DFT results

We ran PBEsol on In5GaAl4Sb10 in Pm and found that its formation energy is -0.1 eV per atom. We ran optB88-vdW on the (001) body-centered cubic Mo surface (12.6 Å film) and found that its work function is 4.1 eV. When it is measured, the work function is 4.53 eV (bcc, single crystal, (001) face).